Calculations on a Zn atom (bonded to 1 H at 1.79 Å and 3 O at 1.90 to 1.98 Å; bonded to the added H; 1.4 Å into the amorphous In3GaZn2O8 from the interface) at an O vacancy with added 2 H (charge +2; 0.4 Å into the amorphous In3GaZn2O8 from the interface) in a stack of amorphous HfO$_{2}$/amorphous In$_{3}$GaZn$_{2}$O$_{8}$ heterostructure with HSE06 ΔSCF (remark: atoms' shifts narrowly missed their lab check; one small model of the interface) yield a core-level Zn 2p binding-energy shift (relative to the same atom without the defect) of 1.08 eV. With optB88-vdW//rev-vdW-DF2, we obtain for the NbCl$_{5}$* + Si* → NbCl$_{4}$* + SiCl* step on Si-terminated NbSi$_{2}$(10$\bar{1}$2) bearing a Si precoverage of 13.7 atoms per nm² (1.53 nm² cell) (remark: the same calculation in rev-vdW-DF2 missed its lab check on clean surfaces' barriers; a ligand has nearly left the adsorbed molecule; the surface itself rearranges; the layer has a lower arrangement that the search missed) an activation barrier from the separately adsorbed reactants of 0.76 eV.